RPBE ΔSCF on r2SCAN+rVV10 geometries gives a surface Ir atom (bonded to H and 9 Ir; 0.1 Å above the adsorbate-free surface's top heavy atom) beside the adsorbed product of the step N2H4 → NHNH2* + H* (N2H4 dissociates at a bond to H) on adsorbate-free Ir(111) (surface coverage 0.98 nm⁻²) (remark: the product may have lower forms) an Ir 4f7/2 binding energy (referenced to the Fermi level, calibrated to one measured line) of 60.55 eV and an iridium 4f7/2 core-electron binding energy shift (ΔCEBE) from the same level in the substrate of -0.26 eV.